Simulation summary

antiparallel bilayer PtS2 sliding from AbC AcB to AbC BaC stacking, at -2% biaxial strain, sites lettered from the bottom, anions in capitals by optB86b-vdW (remark: the same calculation in r2SCAN+rVV10 missed its lab check; sensitive to the choice of valence shells) -> width of a shear domain wall in the Frenkel–Kontorova model 3.03 nm